DFT results

1. ordered TiSn0.5Ge0.5O4 in Immm: r2SCAN average volume per atom 11 Å3/atom